{"formula": "ThTe2I2", "case": "sheet", "xc": "r2SCAN+D3(BJ)", "E_vac − E_VBM [eV]": 5.73}
{"formula": "WTe2", "case": "isolated sheet", "xc": "HSE06 hybrid DFT", "E_vac − E_VBM [eV]": 5.03}
{"formula": "W3Se5S", "case": "isolated sheet", "xc": "DFT (PBE)", "remark": "doubtful", "E_vac − E_VBM [eV]": 5.09}
{"formula": "MoSSe", "case": "isolated sheet", "xc": "HSE03", "remark": "doubtful", "E_vac − E_VBM [eV]": 6.32}
{"formula": "TlI", "case": "sheet", "xc": "DFT (PBE)", "E_vac − E_VBM [eV]": 5.34}
{"formula": "GaSe", "case": "isolated sheet", "xc": "rSCAN", "E_vac − E_VBM [eV]": 6.11}
{"formula": "GeO", "case": "isolated sheet", "xc": "r2SCAN meta-GGA", "E_vac − E_VBM [eV]": 6.06}
{"formula": "As4Se4BrClI2", "case": "sheet, +2.25% uniaxial strain along a shortest lattice vector, other dimensions held", "xc": "TPSS", "E_vac − E_VBM [eV]": 5.43}
{"formula": "CuCl", "case": "isolated sheet", "xc": "HSE06 hybrid DFT", "E_vac − E_VBM [eV]": 6.88}
{"formula": "TlGaS2", "case": "isolated sheet", "xc": "HSE06@PBE", "remark": "doubtful", "E_vac − E_VBM [eV]": 7.10}
{"formula": "MoTe2", "case": "isolated sheet", "xc": "PW91", "E_vac − E_VBM [eV]": 4.95}
{"formula": "SnSe2", "case": "isolated sheet", "xc": "DFT (PBE)", "E_vac − E_VBM [eV]": 6.04}
{"formula": "V2O5", "case": "isolated sheet, uniaxial strain εxx = +3%, x ∥ shortest lattice vector", "xc": "DFT (PBE)", "E_vac − E_VBM [eV]": 8.73}
{"formula": "SnPt2TeS2Se3", "case": "isolated sheet", "xc": "r2SCAN meta-GGA", "remark": "doubtful", "E_vac − E_VBM [eV]": 6.08}
{"formula": "AsSbSeTe2", "case": "isolated sheet", "xc": "WC", "remark": "doubtful", "E_vac − E_VBM [eV]": 4.93}
{"formula": "SnPtSe2S2", "case": "isolated sheet, +1.5% in-plane biaxial strain", "xc": "DFT (PBEsol)", "E_vac − E_VBM [eV]": 5.55}